Calculated properties

Compound, System, Functional, Remark, Nuclear quadrupole coupling constant C_Q of ⁶⁷Zn [MHz], Electric field gradient asymmetry parameter
a-InGaZnO4 at a low density of 5.53 g/cm³, "Zn atom (bonded to 4 O; 3.32 Å from the defect) at an O vacancy holding one H (charge -1; as H on metal; the missing O was bonded to 1 In, 1 Ga and 2 Zn; nearest metals Zn at 1.9 Å, Ga at 1.9 Å, In at 2.3 Å, Zn at 2.4 Å and Ga at 3.5 Å)", r2SCAN, "such values missed their lab check; a learned potential made the glass; it may ionize in a larger cell; metals trap two of the electrons, and in HSE06 such forms are almost never as stable as charge +1; the sign means little, as η is near 1", 29.2, 0.91